Formula; System; Method; Remark; Result
low-cristobalite SiO2(101) (single-silanol coverage: 4.9 nm⁻²); "band of the Si-O stretch of O bonded to Hf and Si (mixed with the Hf-O stretch of O bonded to Hf and Si; one mode per cell) at the reacting site before the step O-HfCl3* + H → O-HfCl2* + HCl (earlier: HfCl4 binds at O-H and loses Cl as HCl), simulation cell of 1.6 nm²"; r2SCAN+rVV10; -; "mean length of the stretching bonds 1.620 Å; Cartesian force constant between the bond's two atoms (along the bond) 23.5 eV/Å²; share of the named motion in the band 55 %"
amorphous InGaZnO4 surface model (OH coverage = 6.9 nm⁻²); band of the C-H stretch of CH bonded to two C and O (one mode per cell) at the reacting site before the step O-AlMe(OiPr)* + H2O → O-Al(OH)(OiPr)* + CH4 (earlier: AlMe2(OiPr) monomer binds at O-H and loses Me as CH4), simulation cell of 1.2 nm²; r2SCAN+rVV10; one small patch, and a learned potential made the glass; "mean length of the stretching bonds 1.098 Å; Cartesian force constant between the bond's two atoms (along the bond) 28.5 eV/Å²"